| Crystal | Symmetry | System | Method | Remark | Result |
|---|---|---|---|---|---|
| Si2N2O | - | lattice O atom given an initial recoil energy, sinoite (c < b < a), bonded to 2 Si, 200-atom model, 0 K, kick ~3° from [010], 74° from aiming at a bonded neighbour, trajectory line 1.6 Å from the Si atom 0.4 Å ahead | r2SCAN molecular dynamics | not checked against measurements | energy stored in the relaxed damage (after a recoil of 18.8 eV) 8.54 eV; energy stored in the relaxed damage (after a recoil of 20.6 eV) 7.33 eV |
| GaP (gallium phosphide) | F-43m | lattice P atom given an initial recoil energy, 4-fold coordinated by Ga, 144 atoms in the cell, 0 K, knock-on direction ≈3° from [111] and 68° from an outward bond vector, Ga atom 4.0 Å ahead and 2.0 Å off that line, one run with recoil energy 11.9 eV | HSE06 on r2SCAN geometries | not checked against measurements | energy stored in the relaxed damage 3.70 eV |
| BN | - | lattice B atom given an initial recoil energy, hexagonal BN structure, bonded to 3 N, 192-atom cell at 0 K, at r2SCAN+rVV10's lattice, kicked about 3° off [-1010], 3° from pointing at a bonded neighbour, on a line that passes 0.1 Å from the N atom 1.4 Å ahead | r2SCAN molecular dynamics | not checked against measurements | energy stored in the relaxed damage (after a recoil of 39.1 eV) 9.31 eV; energy stored in the relaxed damage (after a recoil of 42.8 eV) 10.11 eV |